Au2GaBC2 (P-6m2, hexagonal) by PBEsol -> V/N 12.7 Å^3/atom